- Sc₂Au₆In (#12): PBEsol density of states N(E) averaged over approximately E_F ± 0.2 eV 0.376 states/eV per atom
- CaYAuAg (#216): HSE06 density of states N(E) averaged over approximately E_F ± 0.2 eV 0.591 states/eV per atom, mean Fermi speed 7.056 10⁵ m/s
- Ta4W5 (P-3m1), (10-10) surface, 3.9 Å film: PBEsol (remark: doubtful) density of states N(E) averaged over approximately E_F ± 0.2 eV 1.195 states/eV per atom
- ZrTiC₂ (#166): r2SCAN density of states N(E) averaged over approximately E_F ± 0.2 eV 0.134 states/eV per atom
- Mg13Mn (C2/m), (010) surface, 8.7 Å film: PBEsol (remark: not the ground state) density of states N(E) averaged over approximately E_F ± 0.2 eV 0.601 states/eV per atom, maximum site-projected spin moment 3.317 μB
- CaCu₉Cd₂, (100)-cut slab, approximately 8 Å thick, with Hg on the outermost Cd sites: HSE06 density of states N(E) averaged over approximately E_F ± 0.2 eV 0.297 states/eV per atom
- Co₃Cu₄(110) surface (#44), thickness t = 10.1 Å: r2SCAN density of states N(E) averaged over approximately E_F ± 0.2 eV 0.566 states/eV per atom, spin polarization near the Fermi level -45.75 %, maximum site-projected spin moment 2.022 μB
- Mg₃Au₄Zn (#123): HSE06 density of states N(E) averaged over approximately E_F ± 0.2 eV 0.237 states/eV per atom
- Ru₂Ni(001) surface (#63), thickness t = 8.4 Å: PBEsol density of states N(E) averaged over approximately E_F ± 0.2 eV 1.081 states/eV per atom
- SnSi₃CGe₃ (#38): PBEsol density of states N(E) averaged over approximately E_F ± 0.2 eV 0.247 states/eV per atom
- Zr₂AgZn₆ (#191): PBEsol density of states N(E) averaged over approximately E_F ± 0.2 eV 0.475 states/eV per atom
- V₂Sn(110) surface (#139), thickness t = 4.6 Å: LDA density of states N(E) averaged over approximately E_F ± 0.2 eV 1.778 states/eV per atom
- SrGa₂Al(001) surface (#62), thickness t = 17.2 Å: TASK density of states N(E) averaged over approximately E_F ± 0.2 eV 0.228 states/eV per atom
- NbVMn₂, (110)-cut slab, approximately 10 Å thick, with Co on the outermost Mn sites: PBEsol density of states N(E) averaged over approximately E_F ± 0.2 eV 0.687 states/eV per atom
- Cu₂SiSe₄(101) surface (#121), thickness t = 9.5 Å: r2SCAN density of states N(E) averaged over approximately E_F ± 0.2 eV 0.728 states/eV per atom
- W4Mo2C3 (Cm): r2SCAN+rVV10 density of states N(E) averaged over approximately E_F ± 0.2 eV 0.572 states/eV per atom
- Hf2Nb3TiC6 (C2/m), (100) surface, 4.8 Å film: PBEsol density of states N(E) averaged over approximately E_F ± 0.2 eV 0.571 states/eV per atom
- FeCo₆Ni₂(110) surface (#71), thickness t = 9.3 Å: PBEsol density of states N(E) averaged over approximately E_F ± 0.2 eV 1.156 states/eV per atom, maximum site-projected spin moment 2.715 μB
- NaCl-type InSe(001) surface, thickness t = 8.7 Å: PBEsol density of states N(E) averaged over approximately E_F ± 0.2 eV 0.391 states/eV per atom
- FePt (#12): PBEsol density of states N(E) averaged over approximately E_F ± 0.2 eV 0.796 states/eV per atom, mean Fermi speed 3.453 10⁵ m/s, spin polarization near the Fermi level -42.57 %, maximum site-projected spin moment 2.823 μB; vs lab value: FePt (chemically ordered): ordered moment 2.8 μB (for Fe, neutron diffraction)
- Sr₂Ag(101) surface (#140), thickness t = 13.2 Å: r2SCAN+SOC density of states N(E) averaged over approximately E_F ± 0.2 eV 0.804 states/eV per atom
- Y₃RhGa₃Sn₂, (101̄0)-cut slab, film thickness ~12 Å, plane indexed on the ordered lattice, Ge replacing the outermost Sn atoms: SG4 density of states N(E) averaged over approximately E_F ± 0.2 eV 0.363 states/eV per atom
- Sc₃As₂Se(001) surface (#71), thickness t = 11.5 Å: r2SCAN density of states N(E) averaged over approximately E_F ± 0.2 eV 0.491 states/eV per atom
- TaRhCoZn(110) surface (#216), thickness t = 6.4 Å: PBEsol density of states N(E) averaged over approximately E_F ± 0.2 eV 0.691 states/eV per atom, maximum site-projected spin moment 0.000 μB
- YSc₂CuAl₃Ge₂(110) surface (#38), thickness t = 7.6 Å: r2SCAN density of states N(E) averaged over approximately E_F ± 0.2 eV 0.506 states/eV per atom
- Hf₂AlSi₂(100) surface (#71), thickness t = 5.7 Å: HSE06 density of states N(E) averaged over approximately E_F ± 0.2 eV 0.584 states/eV per atom
- LaPdIn (#189): r2SCAN density of states N(E) averaged over approximately E_F ± 0.2 eV 0.772 states/eV per atom
- WMoCr (P4/nmm), (100) surface, 9.1 Å film: HSE06 density of states N(E) averaged over approximately E_F ± 0.2 eV 0.523 states/eV per atom
- Ca5LaN4 (C2/m): v2-sregTM density of states N(E) averaged over approximately E_F ± 0.2 eV 0.251 states/eV per atom
- rock-salt ThN: HSE06 density of states N(E) averaged over approximately E_F ± 0.2 eV 0.393 states/eV per atom, mean Fermi speed 8.993 10⁵ m/s
- NiCu₂Al₂, (010)-cut slab, thickness ≈ 7 Å, indexed as {001} in the underlying tetragonal cell, In substituted for the outermost Al: PBEsol (remark: doubtful) density of states N(E) averaged over approximately E_F ± 0.2 eV 0.424 states/eV per atom
- YCo₂Zn (#160): LDA density of states N(E) averaged over approximately E_F ± 0.2 eV 1.254 states/eV per atom, mean Fermi speed 1.480 10⁵ m/s, spin polarization near the Fermi level -42.20 %, maximum site-projected spin moment 0.463 μB